Computed values

When Be substituting for Ga in monoclinic gallium sesquioxide (in its lowest form at each charge) is calculated with DD-r²SCAN (remark: the supercell may bias an open shell's anisotropy; not checked against measurements), the strain derivative of the formation energy in charge state 0 under tensile biaxial strain in the (001) plane is 140 meV/% and the dE_f/dε (uniaxial stress ∥ [100], tensile ε > 0, q = 0) is 28 meV/%. We ran RPBE//rev-vdW-DF2 on the reaction SiH4* + Cl* → SiH3* + HCl* on Si-terminated C54-TiSi2(111) precovered with 10.3 Cl per nm² (1.36 nm² cell) (remark: the surface itself rearranges; the layer rearranges into a lower form than its reference; the layer has a lower arrangement that the search missed; the layer rearranges into a higher form than its reference, and a lower one may exist; may include a further rebuilding of the surface; a lower path may have been missed; only an estimate, as no saddle converged) and found that its reaction barrier referenced to the separately adsorbed reactants is 2.72 eV.